Calculations on a Ga atom (neighbours O at 1.81, 1.95 and 1.96 Å; H at 1.51 Å; nearest metal Ga at 2.79 Å; 1.51 Å from the defect) at an O vacancy with one H 3.4 Å away (charge +1; as H on metal; the missing O was bonded to 1 In and 3 Ga; the metals nearest to the vacant site are Ga at 1.8 Å, Ga at 2.0 Å, Ga at 2.2 Å, In at 2.7 Å and Ga at 3.3 Å) in a-In-Ga-O (cation ratio In:Ga = 1:2) with HSE06 ΔSCF on r2SCAN geometries (remark: not checked against measurements; a learned potential made the glass; without the cell's charged background, about 0.2 eV higher per unit of positive charge) yield an EB(Ga 2p) − ⟨EB(Ga 2p, defect-free film)⟩ of -0.49 eV.

With PBEsol on HSE06 geometries, we obtain for Pt_Si in zinc-blende Si₀.₅Ge₀.₅ (an ordered alloy, charge +1, spin 1/2, about C3v symmetry, nucleus: Ge with 4 Si at 2.40 Å, 6.01 Å from the atom with the most spin, mean of 3 alike) (remark: sensitive to the k-mesh; the isotropic part lacks core polarization) an a_iso(⁷³Ge) of -7.25 MHz and an anisotropic ⁷³Ge hyperfine coupling constant b (A∥ = a + 2b) of -1.64 MHz.

With PBE0-D3(BJ) on r2SCAN+rVV10 geometries, we obtain for the reaction Ge-Ge + HF → Ge-F + H-Ge of one molecule with one Ge-Ge bond in amorphous GeSe (at one 2.59 Å bond picked for a low transition state, with the attacked Ge bonded to 2 Se and 1 Ge, and the leaving Ge to 3 Se and 1 Ge at angles of 107°, 116° and 122° to the bond) (remark: barely checked against measurements; a learned potential made the glass; probably about 0.2 eV too low, to judge by coupled cluster on molecules) an ETS (vs. free gas + empty glass) of 0.64 eV and a ΔE‡ relative to the molecule's lowest minimum beside the bond of 0.70 eV.

Calculations on a Ga atom (with a share of the trapped electrons; neighbours O at 1.90, 1.90 and 1.92 Å; nearest metal Zn at 2.34 Å; 1.37 Å from the defect) at an O vacancy (charge 0; the missing O was bonded to 2 Ga and 1 Zn; nearest metals Ga at 1.4 Å, Zn at 1.9 Å, Ga at 2.0 Å, Ga at 3.3 Å and Ga at 3.4 Å) in a-Ga-Zn-O (cation ratio Ga:Zn = 1:1) with HSE06 on r2SCAN geometries (remark: such values missed their lab check; a learned potential made the glass) yield a C_Q(⁷¹Ga) of -18.4 MHz and a ηQ of 0.66.

Calculations on one N2 molecule in amorphous LaAlO₃ network with transition-state theory on r2SCAN on r2SCAN+rVV10 geometries (remark: not checked against measurements; a learned potential made the glass; uncertain by an order of magnitude or more; a real film may be far more permeable; in some cells a lower path may be missing, or the gas only turns or shifts at the saddle, or one of the path's saddles is unconfirmed, so the barrier may be too low, or what the saddle joins is unconfirmed, or the barrier is only a lower bound for its path, or the top is approximate, as no saddle converged) yield a lg P at 25 °C (permeability P in mol/(m·s·Pa), dilute permeant, median over 5 cells) of -70.6, a lg P at 200 °C (permeability P in mol/(m·s·Pa), dilute permeant, median over 5 cells) of -50.1 and a lg P at 400 °C (permeability P in mol/(m·s·Pa), dilute permeant, median over 5 cells) of -39.6.

With r2SCAN+rVV10, we obtain for the etch step *GaF + HF(g) → *GaF-F + H (on 1 As) (HF splitting its H-F bond; once the site has reacted with 1 HF) on bare GaAs(110) (1.35 nm² cell) (remark: the saddle covers only a later part of the step) a Ga-F distance at the transition state (a bond that the reaction forms) of 1.97 Å, a fluorine–hydrogen separation in the transition state for the bond that breaks of 1.29 Å and a lower-bound value of the transition structure's imaginary frequency of 852 cm^-1.

Calculations on the reactant complex of the gas-phase insertion ScCp2Cl + SiH2 → Sc(SiH2Cl)Cp2 (total electron spin 0) with ωB97M-V//ωB97X-D3(BJ) (remark: not checked against measurements) yield a H_rel (298 K, separated reactants as zero) of -102.1 kJ/mol.

With HSE06 on r2SCAN geometries, we obtain for an In atom (bonded to 6 O; 3.84 Å from the defect) at interstitial H (charge +1; as a hydroxyl; nearest metals In at 2.6 Å, Ga at 2.7 Å, In at 2.7 Å, In at 3.3 Å and In at 3.4 Å) in amorphous InGaZnO_x (In/Ga/Zn molar ratio 10/1/1) (remark: such values missed their lab check, which had only other elements; a learned potential made the glass; includes a lasting rearrangement of the glass) a C_Q(¹¹⁵In) of -217 MHz.

With DD-PBE0 on HSE06 geometries, we obtain for the (Be_Ga + Al_Ga) complex in monoclinic gallium oxide (charge +1, spin 1, on the Ga site with 4 O at a mean 1.84 Å and the Ga site with 6 O at a mean 2.00 Å, about C1 symmetry, nucleus: O with 3 Ga at 1.87 to 1.98 Å, 4.65 Å from the atom with the most spin) an isotropic hyperfine parameter a for ¹⁷O of -24.2 MHz, an electron–nuclear dipolar coupling constant T for ¹⁷O (A∥ = A_iso + 2T) of -17.5 MHz, a ¹⁷O nuclear quadrupole coupling e²Qq/h of 1.74 MHz and an integrated spin magnetization in the atom's Voronoi volume of 0.203 electrons.

Calculations on an O atom (bonded to 2 Ta at 1.87 to 1.92 Å with an angle of 157°; 3.4 Å from the defect's centre; 5.2 Å into the amorphous Ta2O5 from the electrode's outer plane) at N on O's site (2.0 Å into the amorphous Ta2O5 from the electrode's outer plane) in a stack of amorphous Ta2O5 between TiN(001) electrodes with 5.2 more O per nm² with r2SCAN ΔSCF (remark: atoms' shifts narrowly missed their lab check; one small model of the interface; the oxide's binding energies are probably too high) yield an O 1s BE (vs. EF, calibrated to one measured line) of 530.24 eV.

Calculations on K_Ta in hexagonal AlTa₂C [P6₃/mmc] with RPBE on r2SCAN geometries (remark: not checked against measurements) yield a dissolution energy of K with elemental bulk K and Ta as reference states of 5.86 eV.

With HSE06 ΔSCF on r2SCAN+rVV10 geometries, we obtain for a Si atom (in C2H8NSi; bonded to 2 H and N, and to N of the surface) of reacted SiH3(NMe2) (split into C2H8NSi (on N and Si) and H (on Si)) on β-Si₃N₄ (0001) surface without adsorbates (adsorbate coverage of 0.67 per nm²) (remark: not checked against measurements; the surface is metastable, as it has a lower form; other products may be lower) a core-level Si 2p3/2 binding-energy shift (relative to Si bonded to 3 H and N in gaseous SiH3(NMe2)) of 0.76 eV.